Computed values

Formula; Symmetry; Case; Method; Remark; Surface energy [J/m²]
manganese cobalt silicide (Mn3CoSi); P2_13; (110) surface; r2SCAN meta-GGA; -; 1.97
Ag2MgO4; I41/amd; (103) surface; r2SCAN+U+rVV10; -; 1.07
intermetallic SrAg2Ga(211) slab; Pnma; -; r2SCAN meta-GGA; -; 0.76
scandium vanadium iridium boride (Sc2VIr5B2); P4/mbm; (100) surface; r2SCAN meta-GGA; -; 2.58
Al2TeS5(1-21) slab; P1; -; r2SCAN+rVV10; -; 0.42
lithium strontium germanide (Li3Sr2Ge5); Ibam; (110) surface; r2SCAN meta-GGA; -; 0.66
CuHgInTe3; C2221; (100) surface; r2SCAN+rVV10; -; 0.30
cesium lead telluride (Cs2Pb2Te3); I2_13; (100) surface; r2SCAN+rVV10; perhaps lowered by a distortion; 0.24
Ag16Ga8B8SeS31; P1; (1-10) surface; r2SCAN meta-GGA; -; 0.36
palladium hafnium zirconium oxide (PdHf14ZrO32); P1; (11-3) surface; r2SCAN meta-GGA; -; 1.27
TmCu2Ge2; I4/mmm; (104) surface; r2SCAN meta-GGA; -; 1.16
potassium tin telluride (K2SnTe3); P-1; (101) surface; r2SCAN meta-GGA; -; 0.12
κ-Zr9Mo4B(0001) slab; -; -; r2SCAN meta-GGA; -; 2.28
intermetallic Cr2Rh3(103) slab; I4/mmm; -; r2SCAN+rVV10; -; 2.69
Hf2Mn3Ir; P63/mmc; (10-12) surface; r2SCAN meta-GGA; -; 2.24
neodymium nickel germanide (NdNi2Ge2); I4/mmm; (116) surface, no spin; r2SCAN meta-GGA; -; 1.34
CaY2Ge4O12; P4/nbm; (201) surface; r2SCAN meta-GGA; -; 1.27
zirconium cadmium nitride (Zr3CdN); Pm-3m; (211) surface; r2SCAN meta-GGA; -; 2.02
strontium calcium silicide (SrCa3Si4); Pmm2; (001) surface; r2SCAN meta-GGA; -; 0.47
calcium nickel oxide (CaNi4O8); R-3m; (01-15) surface; r2SCAN meta-GGA; may be polar; 0.95
zirconium aluminum nitride (Zr2AlN); P6_3/mmc; (10-10) surface; r2SCAN+rVV10; -; 1.83
intermetallic Mn2Pd3(401) slab; Cmmm; -; r2SCAN meta-GGA; -; 1.78
iron aluminum silicide (Fe4Al3Si); P-1; (1-10) surface; r2SCAN meta-GGA; -; 1.65
lithium gadolinium zinc germanide (LiGdZn2Ge2); P-3m1; (01-12) surface; r2SCAN meta-GGA; -; 0.85